| compound | symmetry | method | remark | result | expt. |
|---|---|---|---|---|---|
| hafnium osmium silicide HfOsSi | P-62m, hexagonal | PET-OMat-S (machine-learned potential) | - | formation energy from the elements -0.85 eV atom⁻¹ | - |
| Fe-Co-Pt compound FeCo3Pt2 | P3m1, trigonal | PET-OMat-S (machine-learned potential) | - | formation energy from the elements 0.02 eV atom⁻¹ | - |
| face-centered cubic Ru | - | RPBE | - | density of states within about 0.2 eV of the Fermi energy 1.141 states/eV per atom; mean carrier speed at the Fermi energy 6.505 10⁵ m/s; Voigt–Reuss–Hill shear modulus 180.8 GPa; Young's modulus (Voigt–Reuss–Hill average) 449.5 GPa; C11 451.2 GPa; C12 211.6 GPa | Ru (P63/mmc): shear modulus = 176 GPa, Young's modulus = 414 GPa (static) |
| cadmium zinc oxide CdZnO2 | P4/mmm, tetragonal | DFT-PBE | doubtful | density of states within about 0.2 eV of the Fermi energy 0.043 states/eV per atom | - |